When a (0001)-oriented surface of cadmium oxide (space group No. 194) (slab thickness = 11.8 Å) is calculated with DFT-PBEsol, the electron affinity is 5.1 eV.

When Zr at the Ti position (ZrTi) (13-fold site) in Ti$_{9}$In$_{3}$O$_{2}$ (space group No. 164) (substitution level 1/18) is calculated with DFT-PBEsol, the density of states within about 0.4 eV of the Fermi level is 1.015 states/eV per atom.

When TaNiCuZn (space group No. 216) is calculated with rev-vdW-DF2, the density of states within about 0.4 eV of the Fermi level is 0.452 states/eV per atom.

We ran hybrid DFT (HSE06) on Sr substituting for Gd in RbGdTe4 (space group P4/nbm) (1 in 4) and found that its theoretical widest gap near the Fermi level is 0.288 eV and its theoretical gap between filled and empty levels is 0.000 eV.